With binary-encounter-Bethe (BEB) theory on Hartree-Fock orbitals with an ωB97M-V threshold, we obtain for gaseous GeCl3(OCH2CF3) (name: trichloro(2,2,2-trifluoroethoxy)germane) (remark: not checked against measurements) a ⟨σ<sub>ion</sub> v⟩ for Maxwellian electrons at kT_e = 2 eV of 1.4e-16 m³/s, a ⟨σ<sub>ion</sub> v⟩ for Maxwellian electrons at kT_e = 3 eV of 1.7e-15 m³/s, a ⟨σ<sub>ion</sub> v⟩ for Maxwellian electrons at kT_e = 5 eV of 1.5e-14 m³/s and a ⟨σ<sub>ion</sub> v⟩ for Maxwellian electrons at kT_e = 10 eV of 9.7e-14 m³/s.
Calculations on gaseous GeEtCl (name: chloro(ethyl)germanium) with binary-encounter-Bethe (BEB) theory on Hartree-Fock orbitals with an ωB97M-V threshold (remark: not checked against measurements) yield a ⟨σ<sub>ion</sub> v⟩ for Maxwellian electrons at kT_e = 2 eV of 4.4e-16 m³/s, a ⟨σ<sub>ion</sub> v⟩ for Maxwellian electrons at kT_e = 3 eV of 3.1e-15 m³/s, a ⟨σ<sub>ion</sub> v⟩ for Maxwellian electrons at kT_e = 5 eV of 1.9e-14 m³/s and a ⟨σ<sub>ion</sub> v⟩ for Maxwellian electrons at kT_e = 10 eV of 9.2e-14 m³/s.
With binary-encounter-Bethe (BEB) theory on Hartree-Fock orbitals with an ωB97M-V threshold, we obtain for gaseous SrH (name: strontium monohydride) (remark: not checked against measurements) a ⟨σ<sub>ion</sub> v⟩ for Maxwellian electrons at kT_e = 2 eV of 5.1e-15 m³/s, a ⟨σ<sub>ion</sub> v⟩ for Maxwellian electrons at kT_e = 3 eV of 1.6e-14 m³/s, a ⟨σ<sub>ion</sub> v⟩ for Maxwellian electrons at kT_e = 5 eV of 4.7e-14 m³/s and a ⟨σ<sub>ion</sub> v⟩ for Maxwellian electrons at kT_e = 10 eV of 1.1e-13 m³/s.
With binary-encounter-Bethe (BEB) theory on Hartree-Fock orbitals with an ωB97M-V threshold, we obtain for gaseous P(OEt) (name: ethoxophosphorus) (remark: not checked against measurements) a ⟨σ<sub>ion</sub> v⟩ for Maxwellian electrons at kT_e = 2 eV of 4e-16 m³/s, a ⟨σ<sub>ion</sub> v⟩ for Maxwellian electrons at kT_e = 3 eV of 2.5e-15 m³/s, a ⟨σ<sub>ion</sub> v⟩ for Maxwellian electrons at kT_e = 5 eV of 1.4e-14 m³/s and a ⟨σ<sub>ion</sub> v⟩ for Maxwellian electrons at kT_e = 10 eV of 7e-14 m³/s.
Calculations on gaseous HN3 (name: hydrazoic acid) with binary-encounter-Bethe (BEB) theory on Hartree-Fock orbitals with an ωB97M-V threshold (remark: not checked against measurements) yield a ⟨σ<sub>ion</sub> v⟩ for Maxwellian electrons at kT_e = 2 eV of 7.4e-17 m³/s, a ⟨σ<sub>ion</sub> v⟩ for Maxwellian electrons at kT_e = 3 eV of 6.6e-16 m³/s, a ⟨σ<sub>ion</sub> v⟩ for Maxwellian electrons at kT_e = 5 eV of 4.7e-15 m³/s and a ⟨σ<sub>ion</sub> v⟩ for Maxwellian electrons at kT_e = 10 eV of 2.7e-14 m³/s.
With binary-encounter-Bethe (BEB) theory on Hartree-Fock orbitals with an ωB97M-V threshold, we obtain for gaseous SnEtCl2 (name: dichloro(ethyl)tin) (remark: not checked against measurements) a ⟨σ<sub>ion</sub> v⟩ for Maxwellian electrons at kT_e = 2 eV of 4e-16 m³/s, a ⟨σ<sub>ion</sub> v⟩ for Maxwellian electrons at kT_e = 3 eV of 3.2e-15 m³/s, a ⟨σ<sub>ion</sub> v⟩ for Maxwellian electrons at kT_e = 5 eV of 2.1e-14 m³/s and a ⟨σ<sub>ion</sub> v⟩ for Maxwellian electrons at kT_e = 10 eV of 1.1e-13 m³/s.
With binary-encounter-Bethe (BEB) theory on Hartree-Fock orbitals with an ωB97M-V threshold, we obtain for gaseous PH2(SH) (name: (sulfanyl)phosphine) (remark: not checked against measurements) a ⟨σ<sub>ion</sub> v⟩ for Maxwellian electrons at kT_e = 2 eV of 3.6e-16 m³/s, a ⟨σ<sub>ion</sub> v⟩ for Maxwellian electrons at kT_e = 3 eV of 2.6e-15 m³/s, a ⟨σ<sub>ion</sub> v⟩ for Maxwellian electrons at kT_e = 5 eV of 1.5e-14 m³/s and a ⟨σ<sub>ion</sub> v⟩ for Maxwellian electrons at kT_e = 10 eV of 7e-14 m³/s.
Calculations on gaseous TaH2F3 (name: trifluorodihydridotantalum) with binary-encounter-Bethe (BEB) theory on Hartree-Fock orbitals with an ωB97M-V threshold (remark: not checked against measurements; Hartree-Fock's electronic state may differ from DFT's) yield a ⟨σ<sub>ion</sub> v⟩ for Maxwellian electrons at kT_e = 2 eV of 4.4e-17 m³/s, a ⟨σ<sub>ion</sub> v⟩ for Maxwellian electrons at kT_e = 3 eV of 5.3e-16 m³/s, a ⟨σ<sub>ion</sub> v⟩ for Maxwellian electrons at kT_e = 5 eV of 4.8e-15 m³/s and a ⟨σ<sub>ion</sub> v⟩ for Maxwellian electrons at kT_e = 10 eV of 3.4e-14 m³/s.
Calculations on gaseous AlCl3(PMe3) (name: trichloro(trimethylphosphine)aluminium) with binary-encounter-Bethe (BEB) theory on Hartree-Fock orbitals with an ωB97M-V threshold (remark: not checked against measurements) yield a ⟨σ<sub>ion</sub> v⟩ for Maxwellian electrons at kT_e = 2 eV of 4e-16 m³/s, a ⟨σ<sub>ion</sub> v⟩ for Maxwellian electrons at kT_e = 3 eV of 3.8e-15 m³/s, a ⟨σ<sub>ion</sub> v⟩ for Maxwellian electrons at kT_e = 5 eV of 2.8e-14 m³/s and a ⟨σ<sub>ion</sub> v⟩ for Maxwellian electrons at kT_e = 10 eV of 1.6e-13 m³/s.
With binary-encounter-Bethe (BEB) theory on Hartree-Fock orbitals with an ωB97M-V threshold, we obtain for gaseous SOF (name: fluorooxosulfur) (remark: not checked against measurements) a ⟨σ<sub>ion</sub> v⟩ for Maxwellian electrons at kT_e = 2 eV of 5.8e-17 m³/s, a ⟨σ<sub>ion</sub> v⟩ for Maxwellian electrons at kT_e = 3 eV of 5.1e-16 m³/s, a ⟨σ<sub>ion</sub> v⟩ for Maxwellian electrons at kT_e = 5 eV of 3.9e-15 m³/s and a ⟨σ<sub>ion</sub> v⟩ for Maxwellian electrons at kT_e = 10 eV of 2.4e-14 m³/s.
With binary-encounter-Bethe (BEB) theory on Hartree-Fock orbitals with an ωB97M-V threshold, we obtain for gaseous HfCpH3 (name: (cyclopentadienyl)trihydridohafnium) (remark: not checked against measurements; Hartree-Fock's electronic state may differ from DFT's) a ⟨σ<sub>ion</sub> v⟩ for Maxwellian electrons at kT_e = 2 eV of 5.2e-16 m³/s, a ⟨σ<sub>ion</sub> v⟩ for Maxwellian electrons at kT_e = 3 eV of 4.1e-15 m³/s, a ⟨σ<sub>ion</sub> v⟩ for Maxwellian electrons at kT_e = 5 eV of 2.5e-14 m³/s and a ⟨σ<sub>ion</sub> v⟩ for Maxwellian electrons at kT_e = 10 eV of 1.2e-13 m³/s.
With binary-encounter-Bethe (BEB) theory on Hartree-Fock orbitals with an ωB97M-V threshold, we obtain for gaseous ZrF4(C2H4) (name: (ethylene)tetrafluorozirconium) (remark: not checked against measurements; Hartree-Fock's electronic state may differ from DFT's) a ⟨σ<sub>ion</sub> v⟩ for Maxwellian electrons at kT_e = 2 eV of 5.6e-17 m³/s, a ⟨σ<sub>ion</sub> v⟩ for Maxwellian electrons at kT_e = 3 eV of 6.8e-16 m³/s, a ⟨σ<sub>ion</sub> v⟩ for Maxwellian electrons at kT_e = 5 eV of 6.7e-15 m³/s and a ⟨σ<sub>ion</sub> v⟩ for Maxwellian electrons at kT_e = 10 eV of 5e-14 m³/s.